According to r²SCAN, KH2PO4 (space group P2/c) has an energy separation between the two highest valence bands of 0.00 eV.

At the r2SCAN+U level, SrMg30CoO32 (space group P4/mmm) shows a magnetization of 0.057 T.

At the r²SCAN level, SrMg2MnN4 (space group Pmn21) shows a number of electrons in occupied 3d states per Mn atom of 5.0, an occupied Mn 3d band center relative to the Fermi level of -4.40 eV, a number of electrons in occupied 2p states per N atom of 4.5 and an occupied N 2p band center relative to the Fermi level of -3.11 eV.

According to r2SCAN+rVV10, TlCaSeBr (space group R3m) has an energy separation between the two highest valence bands of 0.49 eV.

At the r2SCAN+rVV10 level, LiTl2SnBr5 (space group Cmc21) shows a d_NN(Li–Br) of 2.48 Å, a d_NN(Sn–Br) of 2.75 Å and a d_NN(Tl–Br) of 3.21 Å.

At the r²SCAN level, SrCrIrP2 (space group I-4m2) shows a N(E_F) of 0.34 per eV per atom.

At the r²SCAN level, AgAu4Zn3 (space group I4/mmm) shows a real permittivity ε′ at 633 nm of -16 and an imaginary part of the dielectric function at 633 nm of 9.1.

According to r²SCAN, Ti2Co (space group Cmcm) has a N(E_F) of 0.81 per eV per atom.